First-principles data

[r²SCAN+rVV10] clean (110) surface of tungsten, inhibitor layer of pyridine (bound by pyridine → C5H4N* + ½ H2), 1.48 nm² slab cell, inhibitor loading 0.7 molecules/nm²: average length of the C–W bonds anchoring the molecules to the surface = 2.40 Å, average length of the N–W bonds anchoring the molecules to the surface = 2.05 Å, average total Bader charge of the largest chemisorbed fragment of a molecule = -1.41 e, change in the cell's dipole moment from the uninhibited surface (positive if its positive end points outward) = 0.34 e Å